Calculated properties

amorphous SiO2 with 4.1 OH groups per square nanometer, reaction O-H* + O-SiH2(NHtBu)* → (O)2SiH2* + tBuNH2 (later ligand exchange; following O-H* + SiH2(NHtBu)2 → O-SiH2(NHtBu)* + tBuNH2; the grafted Si is bonded to one O of the surface), periodic surface cell, 1.45 nm² by ωB97M-V//r2SCAN+rVV10 with a CCSD(T) cluster correction (remark: r2SCAN+rVV10 missed its lab check on barriers; may be largely strain; one patch of a glass that a learned potential made; the path ends above the lowest product, and the step's own rise may be far lower) → overall activation energy, largest rise from any state to a later one, with desorption included 0.79 eV